{"compound": "Bi2FePdO6", "space_group": "P-1, #2", "method": "PET-OMat, harmonic, on a structure that the potential relaxed and DFT didn't", "wavenumber of the lowest-lying q = 0 optical phonon computed with an ML potential (negative for an unstable mode) [1/cm]": 28, "MLIP highest zone-center phonon frequency without the non-analytical correction [1/cm]": 645, "lowest phonon frequency at cell-doubling wavevectors from a machine-learning potential (negative if imaginary) [1/cm]": -50, "imaginary soft-mode frequency from an ML potential (most negative value, 0 if none) [1/cm]": -50, "MLIP maximum phonon frequency [1/cm]": 645}
{"compound": "Zr3O7", "space_group": "Pc, #7", "method": "r²SCAN+rVV10", "theoretical energy band gap [eV]": 3.1}